Computed values

| compound | symmetry | case | method | remark | result |
|---|---|---|---|---|---|
| Ca3 La1 Mg4 | P4/mmm, no. 123 | La_Ca (q = 0) defect (site 1 of 2), 32-atom supercell, elemental reference states | HSE06 hybrid DFT | doubtful: it includes the strain energy of another functional's geometry | defect formation energy -0.2 eV |
| Au3Sn2Sb | - | (110) film, about 13 Å thick (on the ordered crystal's own axes) | r2SCAN meta-GGA | - | work function 4.5 eV |
| NiAuTe4 | P2/m | - | r2SCAN meta-GGA | - | lattice constant a 5.324 Å; lattice constant b 3.998 Å; lattice constant c 7.375 Å |
| Ge1 Mn1 Ta1 | P-62m, no. 189 | (10-10) surface plane, 16.7 Å slab | HSE06 hybrid DFT | - | computed band gap 0.0 eV |
| Ga1 Pd1 Y2 | P4/mmm, no. 123 | - | r2SCAN meta-GGA | - | lattice constant a 3.525 Å; lattice constant c 7.131 Å |
| Ge3 Hf1 La2 Rh4 | P-4m2, no. 115 | Hf_i (q = 0) defect, 30 atoms per supercell | MVS | - | density of states within about 0.4 eV of the Fermi level 0.564 states/eV per atom |
| niobium trisulphide-I | P-1, no. 2 | - | MACE-MPA-0 (machine-learned potential) | doubtful: it includes the strain energy of another functional's geometry | energy of formation -0.8 eV/atom |
| As5 In7 Sb2 | I-4m2, no. 119 | Sn_In defect (site 4 of 4), on 1 of 14 sublattice sites | r2SCAN+SOC | - | computed gap between filled and empty levels 0.000 eV |
| AuCu3 | P63/mmc | Co substituting for Cu, 1 in 18 | GGA-PBEsol | - | spin polarisation near the Fermi level -25.17 %; largest spin moment on one atom 1.336 μB |
| CuAgSi4P6 | Cm | - | vdW-DF-C09 | - | volume 19 Å³/atom |
| Co2 Ni1 Si5 Ta1 | P3m1, no. 156 | (11-20) surface plane, 5.7 Å slab | r2SCAN meta-GGA | - | density of states within about 0.2 eV of the Fermi level 0.512 states/eV per atom |
| Ga1 Mg6 Zn1 | C2/m, no. 12 | C_i (q = 0) defect, 32 atoms per supercell | HSE06 hybrid DFT | - | density of states within about 0.4 eV of the Fermi level 0.326 states/eV per atom |
| Mo2 Nb1 S8 Ti1 | Imm2, no. 44 | V_Mo (q = 0) defect, 24 atoms per supercell | r2SCAN+D3(BJ) | - | largest spin moment on one atom 0.416 μB |
| Cs2Rb2OBr2 | I4/mmm | S substituting for O, 1 in 5 | GGA-PBEsol | - | substitution energy 1.0 eV |
| Ba4 Ca1 F10 | I4/m, no. 87 | V_Ba (q = 0) defect, 30 atoms per supercell | HSE06 hybrid DFT | - | mean outward shift of the defect site's first shell of neighbours 0.320 Å; largest shift of a host atom 0.860 Å |
| Hf2 Ir1 Pd1 | - | thin film exposing the (001) face, ~9 Å thick, indexed on the ordered crystal's axes, outermost Ir replaced by Co | r2SCAN meta-GGA | - | work function 3.9 eV |